## FeCo<sub>5</sub>Ga<sub>4</sub> (space group P4/mmm, no. 123), (110)-oriented surface, 6.0 Å thin film
PBEsol+DMFT results
largest lasting moment of a d shell in the paramagnet: 2.584 μB
largest instantaneous moment of a d shell: 2.788 μB

## CoCrP2 (space group P21/m), Fe substituting for Co, 25% Fe
PBEsol+DMFT results
largest lasting moment of a d shell in the paramagnet: 0.402 μB
largest instantaneous moment of a d shell: 1.916 μB